DFT results

Task: estimate the PET-MAD-S 1.6 (machine-learned potential) result for monoclinic GaSc5N6 (space group P2/m, No. 10).
Answer: lowest ω_opt(Γ) (< 0 if imaginary) 79.34 cm-1

Q: What does PET-OMat-S (machine-learned potential) give for tetragonal GaIn2Sb3 (space group I-4m2, No. 119)?
A: The single-crystal elastic constant C44 is 26.53 GPa, the polycrystalline Poisson's ratio ν (Hill average) is 0.277, the empirically predicted hardness H_V is 2.932 GPa, the longitudinal wave velocity of the polycrystalline aggregate is 3.429 km s⁻¹, the transverse wave speed c_T in a polycrystalline solid is 1.903 km s⁻¹ and the Debye temperature (elastic) is 194.2 K.

Task: estimate the MACE-MPA-0 (machine-learned potential) result for a 2D sheet of ZrSrTe6 (biaxial strain ε_∥ = +1.2%).
Answer: E_strain 2.975 meV per atom and mean normal membrane stress (tension positive) 1.633 N/m

Q: What does GGA-PBEsol give for orthorhombic Ni3PtGe4 (space group Cmmm, No. 65) (at 6 gigapascals)?
A: The DOS near E_F (about ±0.2 eV) is 0.460 states/eV per atom.